Computed values

Within scalar-relativistic r2SCAN, an isolated neutral K–Br atom pair (lowest electronic state found, unrestricted calculation) is found to have a 2M_S at R = 1.1 Å of 2, a 2M_S at R = 1.2 Å of 0.00, a 2M_S at R = 1.3 Å of 0.00, a 2M_S at R = 1.4 Å of 2, a 2M_S at R = 1.6 Å of 0.00 and a 2M_S at R = 1.8 Å of 0.00.
H at an interstitial site in amorphous In-Ga-Zn oxide (In:Ga:Zn = 2:2:1 at. ratio) (O-In2Ga1 sites, averaged) was studied in r²SCAN (remark: a learned potential made the glass; not checked against measurements), where its ΔE_site relative to the average oxygen site (charge +1) equals -0.08 eV.
Within scalar-relativistic r2SCAN, an isolated pair of neutral Sr and Au atoms (lowest electronic state found, positive if the Au end is positive) is found to have a dipole moment function μ(R) at R = 0.35 Å of -2.32 D, a dipole moment function μ(R) at R = 0.4 Å of -4.46 D, a dipole moment function μ(R) at R = 0.45 Å of -1.47 D, a dipole moment function μ(R) at R = 0.5 Å of -0.41 D, a dipole moment function μ(R) at R = 0.6 Å of -3.81 D and a dipole moment function μ(R) at R = 0.7 Å of -5.13 D.
Within r2SCAN+rVV10, vacancy-compensated antipolar Pbca-ZrO2 (12.5 cation% La, 6.25 cation% Ce, 3.12% of O sites vacant) (zero pressure, one Zr26La4Ce2O62 SQS) (remark: the antipolar phase is strongly distorted) is found to have a Bader charge of La (average) of 2.15 e, a Bader charge of Zr (average) of 2.68 e, a Bader charge of Ce (average) of 2.40 e and a Bader charge of O (average) of -1.34 e.
Rh_5 adsorbed on the (2×2) O(hcp)/Ru(0001) surface at 0.25 ML O coverage (adsorbed without reacting with the surface) was studied in GGA-PBEsol (remark: the same calculation in r2SCAN+rVV10 missed its lab check; rests on an intact structure that is metastable against reacting with the surface), where its energy of the heaped or upright form less the flat-lying form equals 1.09 eV.
Within CCSD(T)//ωB97X-D3(BJ), the gas-phase ion-pair formation e⁻ + Co(CO)(NO)(OH2) → Co(CO)(NO)⁻ + H2O⁺ + e⁻ (remark: not checked against measurements; some of this molecule's thresholds have a large triples correction) is found to have a minimum energy thermochemically required for the reaction at 0 K of 11.97 eV.
Within ωB97M-V//ωB97X-D3(BJ), the gas-phase reaction Al(CH3CH(CH3)O)(CH3)2 + cyclo[OSiH2OSiH2OSiH2] → Al(OSiH2OSiH2OSiH2CH3)(CH3CH(CH3)O)(CH3) (second reactant: a molecular model of a siloxane ring of three Si; surface modeled: silica) is found to have a κ_Eck at 100 °C for the highest-lying TS of 1, a κ_Eck at 200 °C for the highest-lying TS of 1, a κ_Eck at 300 °C for the highest-lying TS of 1 and a κ_Eck at 400 °C for the highest-lying TS of 1.
Al(CH3)2Cl* + RhF6* -> Al(CH3)2ClF* + RhF5* on Al/Rh-terminated RhAl (110) was studied in r2SCAN+rVV10//rev-vdW-DF2 (remark: this method puts whole depositions too far uphill), where its reaction energy with each species adsorbed separately equals -3.92 eV.